Computed values

InGa5Se2S4 (Cm), 2D sheet, 1 layer by rVV10 (remark: doubtful) => ionization potential 6.29 eV
Hg2ZnTe3 (P3m1), (11-20) face, 4.5 Å film by r2SCAN => ionization potential 5.36 eV
Sn3PtS8 (P2/m), 2D sheet, 2 layers by rev-vdW-DF2 => ionization potential 6.54 eV
Bi2Sb4Se3Te6 (Cm), 2D sheet, 1 layer by PBEsol+D3(BJ) => ionization potential 4.99 eV
CuPdBiSe3 (P212121), (001) surface, 13.3 Å film by PBEsol => ionization potential 5.14 eV
Hf4PtS10 (C2/m), 2D sheet, 1 layer by HSE06+D3(BJ) (remark: doubtful: the run may have ended in a false, metastable or unconverged electronic or spin state) => ionization potential 6.83 eV
Pb2O3 (P21/c), (001) face, 10.8 Å film by LDA => ionization potential 6.01 eV
Al4N2PAs (P3m1), (11-20) face, 7.0 Å film by HLE17 => ionization potential 6.26 eV